Simulation summary

TaNi2B2 in I4/mmm by r2SCAN meta-GGA -> width of the energy range where the principal components of Re ε differ in sign 0.00 eV, mean imaginary part of the interband dielectric function from 800 to 2500 nm 32